r²SCAN run on monoclinic MnI2O6 (space group P21, monoclinic) finished: volumetric mass density = 4.84 g/cm³, energy relative to the most stable decomposition products = 75 meV per atom, cohesive energy Ec = 3.26 eV atom⁻¹; vs observed: MnI2O6 (hexagonal): density = 4.9 g/cm³ (298 K)
r2SCAN+rVV10 run on MnNb2S4 (space group Pnnm) finished: volumetric mass density = 4.99 g/cm³, energy relative to the most stable decomposition products = -37 meV per atom, cohesive energy Ec = 5.51 eV atom⁻¹; vs observed: Mn0.5NbS2 (alloy, hexagonal): density = 4.71 g/cm³
r²SCAN run on monoclinic Ti2Ge3O10 (space group Cm, monoclinic) finished: volumetric mass density = 5.37 g/cm³, energy relative to the most stable decomposition products = 32 meV per atom, cohesive energy Ec = 5.68 eV atom⁻¹
r2SCAN+U run on monoclinic CoKF4 (space group C2/c, monoclinic) finished: volumetric mass density = 3.50 g/cm³, energy relative to the most stable decomposition products = 13 meV per atom
r²SCAN run on monoclinic CuGe4P3 (space group Pc, monoclinic) finished: volumetric mass density = 4.64 g/cm³, energy relative to the most stable decomposition products = 2 meV per atom, cohesive energy Ec = 3.80 eV atom⁻¹
r2SCAN+D4 run on orthorhombic BOF (space group Pnma, orthorhombic) finished: volumetric mass density = 2.39 g/cm³, energy relative to the most stable decomposition products = 12 meV per atom
r2SCAN+rVV10 run on tetragonal MgCsP (space group P4/nmm, tetragonal) finished: volumetric mass density = 3.67 g/cm³, energy relative to the most stable decomposition products = -156 meV per atom, cohesive energy Ec = 2.86 eV atom⁻¹
rev-vdW-DF2 run on PdTeI (space group P42/mmc) finished: volumetric mass density = 6.22 g/cm³, energy relative to the most stable decomposition products = 356 meV per atom, DOS at the Fermi level = 0.55 per eV per atom